Calculated properties

With r2SCAN, we obtain for a neutral Zr vacancy (V_Zr) in ordered Hf0.75Zr0.25N (R3m) (supercell size: 32 atoms) an average DOS within approximately ±0.4 eV of the Fermi level of 0.293 states/eV per atom.

Calculations on Li replacing Ga (Li_Ga) in Ti6Ga2As (P-62m) (doped with 25% lithium) with r2SCAN yield an average DOS within approximately ±0.4 eV of the Fermi level of 0.917 states/eV per atom.

Calculations on Sb replacing Te (Sb_Te) (site 1 of 3) in Hf2TiSe3Te3 (P3m1) (on 1 of 12 sublattice sites) with rVV10 yield an average DOS within approximately ±0.4 eV of the Fermi level of 0.337 states/eV per atom.

Calculations on Ti4Ni2P3 (Amm2) with OFR2 yield an average DOS within approximately ±0.4 eV of the Fermi level of 0.571 states/eV per atom.

Calculations on Y7Ni2Te2 (Imm2) with r2SCAN+rVV10 yield an average DOS within approximately ±0.4 eV of the Fermi level of 0.827 states/eV per atom.

With r2SCAN, we obtain for a neutral Pt-on-Si antisite (Pt_Si) (site 2 of 3) in La2Pt3SnSi4 (P-4m2) (supercell size: 30 atoms) an average DOS within approximately ±0.4 eV of the Fermi level of 0.318 states/eV per atom.

Calculations on a neutral Sn vacancy (V_Sn) in Ag4SnBi (F-43m) (supercell size: 24 atoms) with LDA yield an average DOS within approximately ±0.4 eV of the Fermi level of 0.356 states/eV per atom.

Calculations on a neutral H interstitial defect (H_i) in HfRh6Ge3P (P-6m2) (supercell size: 33 atoms) with HISS yield an average DOS within approximately ±0.4 eV of the Fermi level of 0.297 states/eV per atom.